First-principles data

| crystal | system | theory | remark | result |
|---|---|---|---|---|
| α-cristobalite SiO2(101) with 4.9 Q³ silanols/nm² | Hf atom (in C7H11HfN; bonded to N and 5 C, and to 2 O of the surface) of the adsorbed product of the step O-Hf(C5H5)(NMe2)2* + H → O-Hf(C5H5)(NMe2)* + HNMe2 (earlier: HfCp(NMe2)3 binds at O-H and loses NMe2 as HNMe2), coverage 0.61 per nm² | HSE06 ΔSCF on r2SCAN+rVV10 geometries | not checked against measurements; the product may have lower forms; about the mean of a spin-split line; less sure for a transition metal in a compound | core-level Hf 4f7/2 binding-energy shift (relative to Hf bonded to 3 N and 5 C in gaseous HfCp(NMe2)3) 0.22 eV |
| hydroxylated monoclinic HfO2 (-111) facet with 2.3 terminal OH and 2.3 μ-OH groups per nm² | surface Hf atom (bonded to 6 O, and to Cl of the adsorbate; 1.9 Å below the adsorbate-free surface's top heavy atom; one of 2 alike) beside intact adsorbed TiCl4, coverage 0.76 per nm² | HSE06 ΔSCF on r2SCAN+rVV10 geometries | its lab check passed, but had no case like this; a bond of the surface opens; less sure for a transition metal in a compound | core-level Hf 4f7/2 binding-energy shift (relative to the substrate's own line) 0.03 eV |
| hydroxylated m-ZrO2(001) slab with 7.5 bridge-bonded OH per nm² of surface | Hf atom (in Cl3Hf; bonded to 3 Cl, and to 3 O of the surface) of the adsorbed product of the step O-H* + HfCl4 → O-HfCl3* + HCl, coverage 0.93 per nm² | HSE06 ΔSCF on r2SCAN+rVV10 geometries | not checked against measurements; the product may have lower forms; less sure for a transition metal in a compound | core-level Hf 4f7/2 binding-energy shift (relative to Hf bonded to 4 Cl in gaseous HfCl4) -2.45 eV |